{"compound": "gas-phase dissociative electron attachment e⁻ + OsCp2 → OsCp⁻ + Cp", "method": "B2GP-PLYP-D3(BJ)//ωB97X-D3(BJ)", "remark": "not checked against measurements; a ground state's spin is unsure", "thermochemical reaction threshold ΔE(0 K) [eV]": 6.19}
{"compound": "gas-phase dissociative ionization e⁻ + PtMe3 → PtMe2 + CH3⁺ + 2 e⁻", "method": "B2GP-PLYP-D3(BJ)//ωB97X-D3(BJ)", "remark": "not checked against measurements", "thermochemical reaction threshold ΔE(0 K) [eV]": 10.97}
{"compound": "gas-phase DEA reaction SbCl3(OH2) + e⁻ → SbCl2(OH2) + Cl⁻", "method": "ωB97M-V//ωB97X-D3(BJ)", "remark": "not checked against measurements", "thermochemical reaction threshold ΔE(0 K) [eV]": -0.17}
{"compound": "gas-phase dissociative electron attachment e⁻ + Ta(NEt2)2 → Ta(NEt2) + NEt2⁻", "method": "ωB97M-V//ωB97X-D3(BJ)", "remark": "not checked against measurements", "thermochemical reaction threshold ΔE(0 K) [eV]": 3.27}
{"compound": "gas-phase dissociative electron attachment e⁻ + AlMe2(O2CH) → AlMe2 + O2CH⁻", "method": "r2SCAN-D4//ωB97X-D3(BJ)", "remark": "not checked against measurements", "thermochemical reaction threshold ΔE(0 K) [eV]": 2.46}
{"compound": "gas-phase dissociative electron attachment e⁻ + Ge(OH)(OtBu) → Ge(OtBu)⁻ + OH", "method": "B2GP-PLYP-D3(BJ)//ωB97X-D3(BJ)", "remark": "not checked against measurements", "thermochemical reaction threshold ΔE(0 K) [eV]": 3.91}
{"compound": "gas-phase dissociative electron attachment e⁻ + SnMe3(OH) → SnMe3 + OH⁻", "method": "ωB97M-V//ωB97X-D3(BJ)", "remark": "not checked against measurements", "thermochemical reaction threshold ΔE(0 K) [eV]": 2.38}
{"compound": "gas-phase dissociative ionization e⁻ + GeEt2Cl2 → GeEt2Cl + Cl⁺ + 2 e⁻", "method": "ωB97M-V//ωB97X-D3(BJ)", "remark": "not checked against measurements", "thermochemical reaction threshold ΔE(0 K) [eV]": 17.30}
{"compound": "the gas-phase dissociative ionization e⁻ + BH(NMe2)2 → B(NMe2)2 + H⁺ + 2 e⁻", "method": "PBE0-D3(BJ)//ωB97X-D3(BJ)", "remark": "not checked against measurements", "thermochemical reaction threshold ΔE(0 K) [eV]": 17.95}
{"compound": "the gas-phase ion-pair formation e⁻ + InMe3(OMe2) → InMe2(OMe2)⁺ + CH3⁻ + e⁻", "method": "r2SCAN-D4//ωB97X-D3(BJ)", "remark": "not checked against measurements", "thermochemical reaction threshold ΔE(0 K) [eV]": 7.76}
{"compound": "gas-phase dissociative ionization e⁻ + GaH2(NHtBu) → GaH2 + NHtBu⁺ (rearranged) + 2 e⁻", "method": "CCSD(T)//ωB97X-D3(BJ)", "remark": "not checked against measurements", "thermochemical reaction threshold ΔE(0 K) [eV]": 8.87}
{"compound": "the gas-phase dissociative electron attachment e⁻ + HfCl3(NC4H8) → HfCl3⁻ + NC4H8", "system": "ligand: pyrrolidino", "method": "ωB97M-V//ωB97X-D3(BJ)", "remark": "not checked against measurements", "thermochemical reaction threshold ΔE(0 K) [eV]": 2.85}